transition-state theory on PBEsol run on single Ir atom adsorbed at an A-type, square-microfaceted step of Pt(111) (remark: the same calculation in r2SCAN+rVV10 missed its lab check on barriers; functionals disagree on its spin) finished: rate constant k(25 °C) per path for terrace hops = 7.1e+08 s⁻¹, rate constant k(100 °C) per path for terrace hops = 3.8e+09 s⁻¹, rate constant k(250 °C) per path for terrace hops = 2.6e+10 s⁻¹, rate constant k(400 °C) per path for terrace hops = 7.6e+10 s⁻¹